Calculated properties

Al1 Sn2 Ti5(100) (I4/mcm, no. 140), d_slab = 10.5 Å | DFT-PBEsol | surface energy 1.9 J/m²
Al2 Cu1 La1 Ni1 (P4/nmm, no. 129) | hybrid DFT (HSE06) | calculated band gap 0.0 eV
α-silver gallium oxide (R-3m, no. 166), chromium atom occupying a gallium lattice site (CrGa), sublattice concentration 1/7 | hybrid DFT (HSE06) | calculated widest gap in the density of states around EF 2.110 eV | calculated E_gap (HOMO-LUMO) 2.110 eV | total magnetization of the cell 3 μ_B | maximum spin magnetic moment on a single atom 2.895 μ_B [measured: undoped AgGaO2 (α, delafossite, R-3m): band gap 2.38 eV]
Hf3 Ru4 Zr1 (Pmmm, no. 47), neutral hydrogen in an interstitial position (H_i), supercell size: 32 atoms, reference: pure elements | DFT-PBEsol | formation energy 0.2 eV
Fe1 Sb2 Zr6 (P31m, no. 157), scandium atom occupying a zirconium lattice site (ScZr) (14-fold site), sublattice concentration 1/18 | SevenNet-l3i5 (machine-learned potential) | substitution energy E_sub 0.1 eV
Ca2 Sn1 Te3(11-20) (P-3m1, no. 164), d_slab = 13.4 Å | hybrid DFT (HSE06) | calculated lowest direct bandgap 1.821 eV
Mg1 Ni9 Y2 (C2/m, no. 12), hafnium atom occupying an yttrium lattice site (HfY), sublattice concentration 1/6 | hybrid DFT (HSE06) (remark: doubtful) | substitution energy E_sub -0.4 eV
In6AlSb7 (Cm) | HSEsol | calculated widest gap in the density of states around EF 0.369 eV | calculated E_gap (HOMO-LUMO) 0.369 eV